DFT results

According to transition-state theory on ωB97M-V//r²SCAN+rVV10, tetraisopropoxohafnium adsorbed on a full inhibitor layer of bis(dimethylamino)dimethylsilane (bound by SiMe2(NMe2)2 + H* → SiC4H12N* + C2H7N; 2.1 per nm²), less one molecule per cell, on amorphous SiO2 with 4.1 OH per nm² (1.45 nm² cell, gas at 10 Pa) (remark: not checked against measurements; crowded by its periodic images; one patch of a glass that a learned potential made; the reference layer relaxed to a lower form; the slab has a lower form; with estimated vibrations) has a log10 of the fractional coverage of physisorbed or chemisorbed intact molecules in equilibrium with the gas at 250 °C, not counting reactions of -4.2.